First-principles data

We ran r²SCAN on Sn_Ti (14-fold site) in Ti4GeN2 in Cmcm (1 of 24 replaced) and found that its average DOS within approximately ±0.4 eV of the Fermi level is 0.496 states/eV per atom. We ran HSE06 on Mg substituting for Na (next to 8 Na) in Na5Li3 in Im-3m (1 in 20) and found that its average DOS within approximately ±0.4 eV of the Fermi level is 0.440 states/eV per atom. When neutral Zr_Pd (site 3 of 4) in Hf2ZrPd9 in P4/mmm (24-atom supercell) is calculated with SOGGA (remark: doubtful: the average over energy may be far from the value at the Fermi level itself, and can even change the other way), the average DOS within approximately ±0.4 eV of the Fermi level is 0.383 states/eV per atom. When neutral Cr_Ni (site 3 of 4) in CrNi9Cu2 in P4/mmm (48-atom supercell) is calculated with BEEF-vdW, the average DOS within approximately ±0.4 eV of the Fermi level is 1.364 states/eV per atom, the DOS spin polarization near E_F is -6.59 %, the net spin magnetization integrated over the cell is 18.61 μ_B and the maximum local spin moment is 2.175 μ_B. When neutral Ti_Ni in HfTiNi4 in F-43m (24-atom supercell) is calculated with PBEsol, the average DOS within approximately ±0.4 eV of the Fermi level is 1.072 states/eV per atom. We ran PBEsol on Co_Rh in Nb2Ir9Rh in P4/mmm (1 of 4 replaced) and found that its average DOS within approximately ±0.4 eV of the Fermi level is 0.788 states/eV per atom and its DOS spin polarization near E_F is -3.17 %. When neutral W_Nb in TaNb2WS8 in Imm2 (24-atom supercell) is calculated with optB88-vdW (remark: doubtful: the cells may differ in a second way, such as a distortion that only some of them made, so their differences needn't come from the stated change), the average DOS within approximately ±0.4 eV of the Fermi level is 0.511 states/eV per atom. We ran PBEsol on Lu_La (next to 1 Sn and 5 Te) in La5SnTe4 in I4/m (1 of 15 replaced) and found that its average DOS within approximately ±0.4 eV of the Fermi level is 0.558 states/eV per atom. We ran PBEsol on Pb_Cu in CuInGe2O6 in R3 (1 of 4 replaced) and found that its average DOS within approximately ±0.4 eV of the Fermi level is 0.112 states/eV per atom. When Au_V in CV2 in P-3m1 (1 of 18 replaced) is calculated with r²SCAN, the average DOS within approximately ±0.4 eV of the Fermi level is 0.514 states/eV per atom. We ran r²SCAN on neutral V_Zr (12-fold site) in Zr6FeZn in C2/m (32-atom supercell) and found that its average DOS within approximately ±0.4 eV of the Fermi level is 1.015 states/eV per atom, its DOS spin polarization near E_F is -3.76 %, its net spin magnetization integrated over the cell is 4.442 μ_B and its maximum local spin moment is 2.200 μ_B. We ran r2SCAN+rVV10+SOC on RhZnSb in F-43m and found that its average DOS within approximately ±0.4 eV of the Fermi level is 0.520 states/eV per atom. We ran v2-sregTM on PtPd2Te6 in P-3m1 and found that its average DOS within approximately ±0.4 eV of the Fermi level is 0.453 states/eV per atom. When Sc4CdGa11 in Amm2 (close pair) is calculated with LDA, the average DOS within approximately ±0.4 eV of the Fermi level is 0.360 states/eV per atom. When neutral V_Si in Sc2Zn3Si in Fmmm (36-atom supercell) is calculated with SG4, the average DOS within approximately ±0.4 eV of the Fermi level is 0.579 states/eV per atom. When Ag_Pd in PdNi3GeSi3 in R3 (1 of 4 replaced) is calculated with HSE06, the average DOS within approximately ±0.4 eV of the Fermi level is 0.284 states/eV per atom.